| Crystal | Space group | Functional | Remark | Enthalpy of formation [eV/atom] |
|---|---|---|---|---|
| monoclinic ScLu2AlO6 | #12 | PBEsol | - | -3.4 |
| WNi3Pd | Cm | SevenNet-0 (machine-learned potential) | doubtful: it relaxed to a cell whose proportions differ from the given one's by over 8% | -0.1 |
| ZrRuIr6 | P4/mmm | PBEsol | - | -0.3 |
| chalcopyrite GaAs0.5P0.5 | #122 | HSE06 | - | -0.5 |
| InGa5P4As2 | P1 | r2SCAN | - | -0.5 |
| tetragonal CuIn3As2Se2 | #115 | PBEsol | - | -0.3 |
| La2LuAlS6 | R3 | r2SCAN+SOC | - | -2.1 |
| tetragonal OsCuAl | #129 | optB88-vdW | doubtful: it includes the strain energy of another functional's geometry | -0.2 |
| orthorhombic In2GaBSb3P | #25 | optB88-vdW | doubtful: it includes the strain energy of another functional's geometry | 0.1 |
| HfZrCN | Pmm2 | LDA | - | -1.5 |
| cubic Rh2CuGe | #225 | mBEEF | - | -0.5 |
| Ba2As2O7 | Imma | vdW-DF-cx | doubtful: it includes the strain energy of another functional's geometry | -1.9 |
| tetragonal YCuIn5 | #123 | SevenNet-l3i5 (machine-learned potential) | - | -0.2 |
| SnVS3Se | P3m1 | SCAN+rVV10 | - | -0.5 |
| TiCu2Al2 | I4/mmm | MACE-MPA-0 (machine-learned potential) | - | -0.1 |
| trigonal Zr3PtSe8 | #164 | r2SCAN+D3(BJ) | - | -1.3 |
| rhombohedral Cu3S2Se | #160 | LAK | doubtful: it includes the strain energy of another functional's geometry | -0.3 |
| InGa3SbAs3 | Amm2 | r2SCAN | - | -0.4 |
| tetragonal In4AsPBi2 | #82 | PET-MAD-S 1.6+D3(BJ) (machine-learned potential) | - | -0.2 |
| trigonal LaZrCo2Si2 | #164 | r2SCAN | - | -0.6 |
| RuWCN | Amm2 | PBEsol | - | 0.1 |
| cubic Zr3TaC | #221 | HSE06 | - | -0.2 |
| cubic WMoCoAl | #216 | RPA@r2SCAN | - | 0.0 |
| orthorhombic Mo4Al3Pt | #35 | r2SCAN+SOC | - | -0.2 |
| orthorhombic CdPbPAs | #24 | LDA | - | 0.1 |
| monoclinic NiGa2S4 | #12 | HSE06 | doubtful: it includes the strain energy of another functional's geometry | -0.8 |
| orthorhombic TiWN2 | #25 | r2SCAN | - | -1.2 |
| monoclinic Au2HfCl2Br4 | #12 | LDA | doubtful: it includes the strain energy of another functional's geometry | -1.0 |
| tetragonal La4Pd3O8 | #139 | PBEsol | - | -2.4 |
| orthorhombic TaNbCr4C4N2 | #44 | MACE-MPA-0 (machine-learned potential) | - | -0.2 |
| orthorhombic Mg5CdS3Se3 | #25 | LDA | - | -1.2 |
| hexagonal Mg4IrRhGe2 | #187 | optB88-vdW | - | -0.5 |